compound & symmetry & system & method & remark & net spin on the atom (in its Voronoi cell) [electrons] \\
\hline
c-Si & - & gallium-vacancy complex, charge 0, spin 1/2, about Cs symmetry, nucleus: Si with 4 Si at 2.36 Å, 5.92 Å from the atom with the most spin & r²SCAN on HSE06 geometries & - & 0.013 \\
quartz (SiO$_2$) & #154 & complex formed by silicon-site phosphorus and an oxygen self-interstitial, charge 0, spin 1/2, about C2 symmetry, nucleus: P with 5 O at 1.57 to 1.65 Å, part of the defect, 1.57 Å from the atom with the most spin & DD-PBE0 on HSE06 geometries & - & -0.024 \\
4H-SiC & #186 & complex formed by silicon-site phosphorus and a carbon self-interstitial, 4H polytype, charge 0, spin 1/2, on the hexagonal site of Si, about Cs symmetry, nucleus: C with 4 Si at 1.85 to 1.89 Å, 3.76 Å from the atom with the most spin, mean of 2 alike & r²SCAN on HSE06 geometries & - & 0.023 \\
monoclinic HfO$_2$ & #14 & hafnium-site molybdenum, charge -2, spin 1, about C1 symmetry, nucleus: Mo with 6 O at 2.06 to 2.36 Å, part of the defect and with the most spin & PBEsol on HSE06 geometries & this charge is never the stable one & 1.681 \\